compound  space group  system  theory  remark  charge-state transition level (+1/0) referenced to the VBM [eV]  donor ionization energy (+1/0) [eV]
monoclinic HfO2  P21/c  S on O's site, on the O site with 3 Hf neighbours at a mean 2.08 Å, net spin 1 μB at charge +1 and 0 μB at charge 0  DFT-r2SCAN  it has rearranged away from the named sites; one charge is never the lowest (negative U); this method missed its lab check  0.88  3.71